compound, system, method, remark, initial-state contribution to the Ga 1s binding energy shift from the average over Ga atoms in the defect-free film [eV], initial-state gallium 1s core-electron binding energy minus that of the same atom without the defect [eV]
amorphous In-Ga oxide (In:Ga = 3:1), "Ga atom (bonded to 5 O; 3.76 Å from the defect) at interstitial H (charge +1; as a hydroxyl; nearest metals In at 2.8 Å, Ga at 2.9 Å, In at 2.9 Å, In at 3.1 Å and In at 3.1 Å)", r2SCAN, "not checked against measurements; a learned potential made the glass; includes a lasting rearrangement of the glass; without the cell's charged background, about 0.2 eV higher per unit of positive charge; with the core hole its sign may differ", -0.24, -0.04
amorphous In-Ga-Zn oxide (In:Ga:Zn = 1:2:1), "Ga atom (with a share of the trapped electrons; neighbours O at 1.90, 1.90 and 1.95 Å; nearest metal In at 2.60 Å; 2.38 Å from the defect) at interstitial H (charge -1; as a hydroxyl; nearest metals Ga at 2.4 Å, In at 2.5 Å, Ga at 2.8 Å, Ga at 2.9 Å and In at 3.0 Å)", r2SCAN, "not checked against measurements; a learned potential made the glass; it may ionize in a larger cell; metals trap two of the electrons, and in HSE06 such forms are almost never as stable as charge +1; includes a lasting rearrangement of the glass; without the cell's charged background, about 0.2 eV higher per unit of positive charge; with the core hole its sign may differ", -0.15, 0.14
amorphous In-Ga-O with In:Ga = 1:2, "Ga atom (with a share of the trapped electrons; neighbours O at 1.87, 1.87 and 1.89 Å; nearest metal In at 2.49 Å; 1.61 Å from the defect) at an O vacancy (charge 0; the missing O was bonded to 1 In and 2 Ga; nearest metals Ga at 1.6 Å, Ga at 1.8 Å, In at 2.2 Å, Ga at 3.2 Å and Ga at 3.5 Å)", r2SCAN, not checked against measurements; a learned potential made the glass; with the core hole its sign may differ, 0.39, 0.35
amorphous oxide with a metal composition of In:Ga:Zn = 2:1:1, "Ga atom (with a share of the trapped electrons; neighbours O at 1.88, 1.92 and 1.98 Å; nearest metal In at 2.69 Å; 1.51 Å from the defect) at an O vacancy (charge 0; the missing O was bonded to 1 In, 1 Ga and 1 Zn; nearest metals Ga at 1.5 Å, In at 1.9 Å, Zn at 2.5 Å, Ga at 3.4 Å and Zn at 3.5 Å)", r2SCAN, not checked against measurements; a learned potential made the glass; with the core hole its sign may differ, 0.12, 0.15
"InGaZnO4 (amorphous, low density, 5.24 g/cm³)", "Ga atom (bonded to 4 O; 3.86 Å from the defect) at interstitial H (charge -1; as a hydroxyl; nearest metals Ga at 2.4 Å, Zn at 2.5 Å, Zn at 2.5 Å, In at 2.6 Å and In at 3.1 Å)", r2SCAN, "not checked against measurements; a learned potential made the glass; metals trap two of the electrons, and in HSE06 such forms are almost never as stable as charge +1; includes a lasting rearrangement of the glass; without the cell's charged background, about 0.2 eV higher per unit of positive charge; with the core hole its sign may differ", -0.39, -0.18
amorphous oxide with a metal composition of In:Ga:Zn = 1:3:6, "Ga atom (bonded to 4 O; to 5 O without the defect; 1.84 Å from the defect) at an O vacancy (charge +2; the missing O was bonded to 1 Ga and 2 Zn; nearest metals Ga at 1.8 Å, Zn at 2.6 Å, Zn at 3.0 Å, Zn at 3.3 Å and Zn at 3.5 Å)", r2SCAN, "not checked against measurements; a learned potential made the glass; includes a lasting rearrangement of the glass; without the cell's charged background, about 0.2 eV higher per unit of positive charge; with the core hole its sign may differ", 0.53, 0.57
amorphous oxide with a metal composition of In:Ga:Zn = 1:1:2, "Ga atom (bonded to 4 O; 3.45 Å from the defect) at an O vacancy holding two H (charge +2; as one H on metal and a hydroxyl; the missing O was bonded to 2 In and 2 Zn; nearest metals Zn at 1.8 Å, In at 2.1 Å, In at 2.4 Å, Zn at 3.0 Å and Ga at 3.4 Å)", r2SCAN, "not checked against measurements; a learned potential made the glass; without the cell's charged background, about 0.2 eV higher per unit of positive charge; with the core hole its sign may differ", 0.28, 0.16
amorphous In-Ga-O with In:Ga = 1:5, "Ga atom (bonded to 4 O; to 5 O without the defect; 2.58 Å from the defect) at an O vacancy (charge +2; the missing O was bonded to 3 Ga; nearest metals Ga at 2.1 Å, Ga at 2.6 Å, Ga at 2.7 Å, Ga at 3.1 Å and Ga at 3.4 Å)", r2SCAN, "not checked against measurements; a learned potential made the glass; includes a lasting rearrangement of the glass; without the cell's charged background, about 0.2 eV higher per unit of positive charge; with the core hole its sign may differ", 0.28, 0.23
amorphous Ga2O3, "Ga atom (bonded to 4 O; 2.80 Å from the defect) at interstitial H (charge +1; as a hydroxyl; nearest metals Ga at 2.3 Å, Ga at 2.6 Å, Ga at 2.7 Å, Ga at 2.8 Å and Ga at 2.9 Å)", r2SCAN, "not checked against measurements; a learned potential made the glass; includes a lasting rearrangement of the glass; without the cell's charged background, about 0.2 eV higher per unit of positive charge; with the core hole its sign may differ", 0.42, 0.18
amorphous In-Ga-O with In:Ga = 1:1, "Ga atom (bonded to 4 O; 3.83 Å from the defect) at an O vacancy holding one H (charge -1; as H on metal; the missing O was bonded to 4 In; nearest metals In at 2.1 Å, In at 2.3 Å, In at 2.3 Å, In at 2.6 Å and Ga at 3.1 Å)", r2SCAN, "not checked against measurements; a learned potential made the glass; it may ionize in a larger cell; metals trap two of the electrons, and in HSE06 such forms are almost never as stable as charge +1; without the cell's charged background, about 0.2 eV higher per unit of positive charge; with the core hole its sign may differ", -0.40, -0.07
amorphous Ga-Zn-O with Ga:Zn = 5:1, "Ga atom (bonded to 5 O; 3.79 Å from the defect) at an O vacancy (charge 0; the missing O was bonded to 2 Ga and 2 Zn; nearest metals Ga at 1.5 Å, Ga at 1.7 Å, Zn at 2.5 Å, Zn at 2.6 Å and Ga at 3.3 Å)", r2SCAN, not checked against measurements; a learned potential made the glass; with the core hole its sign may differ, -0.22, -0.17
amorphous oxide with a metal composition of In:Ga:Zn = 5:1:3, "Ga atom (bonded to 5 O; 2.50 Å from the defect) at an O vacancy (charge +2; the missing O was bonded to 3 In and 1 Ga; nearest metals In at 2.3 Å, In at 2.3 Å, Ga at 2.5 Å, In at 2.6 Å and In at 3.4 Å)", r2SCAN, "not checked against measurements; a learned potential made the glass; without the cell's charged background, about 0.2 eV higher per unit of positive charge; with the core hole its sign may differ", 0.25, 0.19
amorphous Ga-Zn-O with Ga:Zn = 2:1, "Ga atom (bonded to 5 O; 3.18 Å from the defect) at an O vacancy (charge 0; the missing O was bonded to 2 Ga and 1 Zn; nearest metals Ga at 1.5 Å, Ga at 1.7 Å, Zn at 2.2 Å, Ga at 3.2 Å and Ga at 3.3 Å)", r2SCAN, not checked against measurements; a learned potential made the glass; with the core hole its sign may differ, -0.57, -0.12
amorphous oxide with a metal composition of In:Ga:Zn = 3:1:1, "Ga atom (bonded to 4 O; 3.58 Å from the defect) at an O vacancy (charge +2; the missing O was bonded to 2 In and 2 Zn; nearest metals Zn at 2.2 Å, Zn at 2.7 Å, In at 2.9 Å, Ga at 3.1 Å and Ga at 3.1 Å)", r2SCAN, "not checked against measurements; a learned potential made the glass; without the cell's charged background, about 0.2 eV higher per unit of positive charge; with the core hole its sign may differ", -0.11, -0.22
amorphous oxide with a metal composition of In:Ga:Zn = 2:1:2, "Ga atom (bonded to 4 O; to 5 O without the defect; 2.14 Å from the defect) at an O vacancy holding one H (charge +1; as H on metal; the missing O was bonded to 1 In and 2 Ga; nearest metals Ga at 2.1 Å, Ga at 2.4 Å, In at 2.7 Å, Zn at 3.2 Å and Zn at 3.2 Å)", r2SCAN, "not checked against measurements; a learned potential made the glass; without the cell's charged background, about 0.2 eV higher per unit of positive charge; with the core hole its sign may differ", 0.10, 0.47
amorphous oxide with a metal composition of In:Ga:Zn = 2:1:3, "Ga atom (bonded to 5 O; to 4 O without the defect; 3.98 Å from the defect) at an O vacancy (charge +2; the missing O was bonded to 1 In and 2 Zn; nearest metals Zn at 2.2 Å, Zn at 2.3 Å, In at 2.4 Å, Zn at 3.1 Å and In at 3.1 Å)", r2SCAN, "not checked against measurements; a learned potential made the glass; without the cell's charged background, about 0.2 eV higher per unit of positive charge; with the core hole its sign may differ", -0.34, -0.15
amorphous In-Ga-Zn oxide (In:Ga:Zn = 1:3:2), "Ga atom (bonded to 4 O; 3.69 Å from the defect) at an O vacancy holding two H (charge +2; as one H on metal and a hydroxyl; the missing O was bonded to 2 In, 1 Ga and 1 Zn; nearest metals Ga at 1.7 Å, In at 2.2 Å, Zn at 2.6 Å, In at 2.7 Å and Ga at 3.7 Å)", r2SCAN, "not checked against measurements; a learned potential made the glass; without the cell's charged background, about 0.2 eV higher per unit of positive charge; with the core hole its sign may differ", 0.43, 0.09